1. rhombohedral Sb<sub>2</sub>STe<sub>2</sub> (R3m, no. 160): PBE+D3(BJ) lattice constant a 4.143 Å, lattice constant c 28.71 Å